First-principles data

r²SCAN+rVV10 run on RbSrMgIn (space group F-43m) (remark: doubtful: it includes the strain energy of another functional's geometry) finished: E_f = 0.0 eV/atom
MACE-MPA-0 (machine-learned potential) run on Ba2Cd2As2O (space group I4/mmm) finished: E_f = -1.0 eV/atom
hybrid DFT (HSE06) run on InGa3Al4As8 (space group R3m) finished: E_f = -0.5 eV/atom
r²SCAN+D3(BJ)-ATM run on MgB2SeS3 (space group Cm) (remark: doubtful: it includes the strain energy of another functional's geometry) finished: E_f = -0.7 eV/atom
DFT (r2SCAN) run on SrCuSb (space group P-6m2) finished: E_f = -0.8 eV/atom
PET-OMat-S (machine-learned potential) run on LiTlRuH6 (space group P312) finished: E_f = 0.0 eV/atom
SG4 run on Mg2CdHgSSe3 (space group Amm2) finished: E_f = -0.8 eV/atom
DFT (LDA) run on CuHf3N4 (space group Pm-3m) finished: E_f = -1.9 eV/atom
DFT (r2SCAN) run on CoCu7 (space group Fmmm) finished: E_f = 0.1 eV/atom
PET-OMAD-S (machine-learned potential) run on Zr2Cd (space group I4/mmm) finished: E_f = -0.2 eV/atom
DFT (r2SCAN) run on YScB4 (space group Pmmm), (1,1) superlattice finished: E_f = -0.7 eV/atom
SOGGA11 run on Mg2ZrIn (space group P4/mmm) finished: E_f = -0.2 eV/atom
optB88-vdW run on ZrTa2Ru3 (space group P4/mmm) (remark: doubtful: it includes the strain energy of another functional's geometry) finished: E_f = -0.4 eV/atom
DFT (r2SCAN) run on YAlP2 (space group P3m1) finished: E_f = -0.9 eV/atom
PET-OMat-S (machine-learned potential) run on LiFeI4 (space group I-4) finished: E_f = -0.7 eV/atom
DFT (LDA) run on Tl2SBr5Cl (space group I4mm) finished: E_f = -0.7 eV/atom
DFT (r2SCAN) run on Hf2AlN3 (space group Immm) finished: E_f = -1.6 eV/atom
SCAN+rVV10 run on Sr2AlNbO6 (space group P4/mmm) finished: E_f = -3.4 eV/atom
vdW-DF-cx run on MgSc3Ir2 (space group P4/mmm) finished: E_f = -0.7 eV/atom
OFR2 run on Ru3Ir (space group P6_3/mmc) finished: E_f = -0.1 eV/atom
r²SCAN+SOC run on W2CGe (space group R3m) finished: E_f = 0.3 eV/atom
DFT-PBEsol run on Zn2SnS2Se (space group P3m1) finished: E_f = -0.5 eV/atom
DFT-PBEsol run on Cd3ZnO4 (space group Cmmm) finished: E_f = -1.1 eV/atom
SevenNet-0+D3(BJ) (machine-learned potential) run on MgZr2O5 (space group Cmcm) finished: E_f = -3.2 eV/atom
DFT (LDA) run on AlSH (space group P-6m2) finished: E_f = -0.3 eV/atom
DFT-PBEsol run on InPSSe3 (space group P1) finished: E_f = -0.3 eV/atom
MS-B86bl run on NiPd3Si8 (space group Pm-3m) finished: E_f = -0.2 eV/atom
DFT-PBEsol run on AgSn2 (space group I4/mcm) finished: E_f = 0.0 eV/atom
OFR2 run on GaAlAsSb (space group Pmm2) finished: E_f = -0.3 eV/atom
rev-vdW-DF2 run on Pd6Au2Mg3Cd (space group I4mm) (remark: doubtful: it includes the strain energy of another functional's geometry) finished: E_f = -0.5 eV/atom
PET-OMat-S (machine-learned potential) run on V4PtZn (space group P4/mmm) finished: E_f = -0.2 eV/atom
SOGGA run on NbPt2Cu (space group P4/mmm) finished: E_f = -0.3 eV/atom